Simulation summary

Cl-decorated regular Si-Si bond near the Si4O5N2/Si(001) interface, distance from interface 1 into the Si: 1.0 Å / HISS (remark: one site in one model; not checked against measurements) / binding energy referenced to a single Cl atom in vacuum (p-type limit with EF at the Si VBM, positive for exothermic binding): 2.63 eV / binding energy Eb with respect to a free Cl atom (EF at Si mid-gap, Eb > 0 if bound): 1.93 eV
amorphous SiO2 between Ru(0001) electrodes with 1.1 more O per nm², O atom (bonded to 1 Nb at 1.80 Å and 1 Ru at 2.05 Å with an angle of 98°; bonded to the added Nb; 2.1 Å into the amorphous SiO2 from the electrode's outer plane) at Nb on Si's site (2.5 Å into the amorphous SiO2 from the electrode's outer plane) in a stack / LAK ΔSCF on r²SCAN geometries (remark: atoms' shifts narrowly missed their lab check; one small model of the interface; the oxide's binding energies are probably too high) / O 1s BE (vs. EF, calibrated to one measured line): 530.00 eV
GaN(0001) with every outermost Ga singly capped (OH:H2O = 3:1), after adsorptive uptake of 7.6 HF nm⁻², lateral cell area of 1.05 nm² / r²SCAN+rVV10 (remark: a rebuilt layer, which a real surface needn't reach; from a provisional projection; the polar slab has an unscreened field; the starting surface has a lower form) / avg. ICOHP(Ga–N) before modification (intact back bonds, lifted surface Ga bound to 2 added F): -5.64 eV / post-modification average ICOHP of the intact back-bonds to N from a raised surface Ga coordinated to 2 added F: -4.67 eV
boron nitride [F-43m, no. 216], defect pair of Mg incorporated on the B sublattice and the H interstitial, charge 0, nearly C3v symmetry, atom: the defect's H, with 1 N as neighbours / r2SCAN / H...N separation to the closest acceptor toward which the N-H bond is directed: 1.71 Å / N···N distance to the nearest acceptor that the N–H bond points toward: 2.35 Å / N–H···N bond angle for the closest acceptor that N–H points towards: 118 °
monoclinic ZrO2 [P21/c], Sc on Zr's site next to Si on Zr's site, charge -1, C1 symmetry / PBEsol at r²SCAN's lattice / average distance between the defect Si atom and 3 neighboring O atoms: 1.661 Å
single Cd atom on suspended single-layer 1H-MoTe2 with one V_Te in the top face, at its adsorption site for approach from above, sheet supercell of 62 atoms / r²SCAN+rVV10 / highest occupied level relative to vacuum on the atom side: -4.85 eV / lowest unoccupied molecular orbital (LUMO) energy with respect to the vacuum on the atom's side of the sheet: -4.02 eV
one Se atom on free-standing graphene with a divacancy whose 4 rim atoms are replaced by O, at the transition state for passing through / r²SCAN+rVV10 (remark: bonds of the sheet break open; within the noise) / 3rd highest harmonic vibrational frequency of the guest (sheet fixed): 79 1/cm
Ga-Zn-O in the amorphous phase (Ga:Zn at. ratio 5:1), O atom (bonded to 2 Ga and 1 Zn at 1.80 to 2.03 Å), quenched sample no. 7, free of defects / r²SCAN with semicore states (remark: such values missed their lab check; a learned potential made the glass) / ¹⁷O quadrupolar coupling constant C_Q: 3.97 MHz
elementary step CH3CH(CH2)NCHCNC(CH3)CH3* → CH3CH(CH)NCHCNC(CH3)CH3* + H* at the Co/Si-terminated (110) surface of CoSi2 / rev-vdW-DF2 (remark: this method missed its lab check) / activation barrier relative to the adsorbed reactant: 0.52 eV
monoclinic gallia, defect pair of Mg incorporated on the Ga sublattice and a missing Ga atom, at Ga sites with 4 O neighbors (average 1.84 Å) and 4 O neighbors (average 1.84 Å), spin moment 1 μB in the +1 charge state and 2 μB in the 0 charge state, with the 0 charge state in a metastable structure / DD-r²SCAN (remark: the same atoms are lower as another defect; one charge is never the lowest (negative U); the pair isn't bound at some charges; such values missed their lab check) / vertical absorption energy for exciting an electron from the defect at charge 0 to the conduction band: 5.11 eV
bare (110)-oriented molybdenum surface, Cl atom (in Cl3OW; bonded to W) of reacted WOCl4 (split into Cl3OW (on Mo) and Cl (on Mo)), adsorbate coverage of 0.89 per nm² / r²SCAN ΔSCF on r²SCAN+rVV10 geometries (remark: not checked against measurements; other products may be lower) / BE(Cl 2p3/2) + Φ(adsorbate-free surface) − BE(Cl 2p3/2, Cl bonded to W in WOCl4 gas): -2.82 eV / Cl 2p3/2 BE shift, initial-state part (adsorbate-free surface WF added, reference: Cl bonded to W in gas-phase WOCl4): -0.69 eV / Cl 2p3/2 BE shift due to final-state effects, referenced to Cl bound to W in WOCl4 vapor (WF of the adsorbate-free surface added to the BE): -2.13 eV
magnesia, Cr interstitial, in the lowest-lying minimum on its diffusion path / HSE06 (remark: not checked against measurements) / Ω_rel for q = +1 with EF at the valence-band maximum: 28.0 Å^3 / ΔV_rel (q = +1, EF = EC): 38.3 Å^3
amorphous InGaZnO4 (cooled at 270 K/ps), Zn atom (bonded to 4 O; to 3 O without the defect; 3.43 Å from the defect) at an O vacancy with one H 4.0 Å away (charge -1; as H on metal; the missing O was bonded to 2 In and 1 Ga; the metals nearest to the vacant site are Zn at 1.7 Å, In at 2.0 Å, In at 2.5 Å, Zn at 3.0 Å and Ga at 3.5 Å) / r2SCAN (remark: such values missed their lab check; a learned potential made the glass; it may ionize in a larger cell; metals trap two of the electrons, and in HSE06 such forms are almost never as stable as charge +1) / C_Q (e²qQ/h) of ⁶⁷Zn: -24.1 MHz / ηQ: 0.75
H–Ge(100)(2×1) with one Ge–H bond per dimer atom, Ru atom (in HO3Ru; bonded to 3 O, and to 2 Ge of the surface) of reacted RuO4 (split into GeHO3Ru (with GeH from the slab, on Ge) and O (on Ge)), adsorbate coverage of 0.78 per nm² / HSE06 ΔSCF on r²SCAN+rVV10 geometries (remark: not checked against measurements; other products may be lower; less sure, as electrons probably drifted into a level that the hole pulls down; less sure for a transition metal in a compound) / ΔBE(Ru 3d5/2) vs. gas-phase RuO4 (reference Ru bonded to 4 O): -9.11 eV
amorphous Y2Si2O7, one Ar atom, at one cell's lowest site, centred 2.48 Å from the nearest atom of the undisturbed glass, closest contact Ar to O 2.78 Å, at rest / r²SCAN+rVV10 (remark: a learned potential made the glass) / harmonic vibrational frequency of the guest's highest mode with the glass atoms frozen: 200 1/cm / 2nd highest harmonic frequency from the guest-only partial Hessian: 130 1/cm / harmonic vibrational frequency of the guest's 3rd highest mode with the glass atoms frozen: 120 1/cm
Ni(CH2CHCH2)(CH2CCH2) adsorbate on delta-Ni2Si(100) indexed with b < a < c, Ni termination, precovered with SiCl at 8.6 nm⁻², simulation cell of 1.05 nm² in the surface plane / RPBE//rev-vdW-DF2 (remark: the same calculation in rev-vdW-DF2 missed its lab check on clean surfaces; the surface itself rearranges; the layer rearranges into a lower form than its reference; an adsorbed state may be short-lived) / E_form (ref. Ni(s), CH4(g), H2(g)): 9.98 eV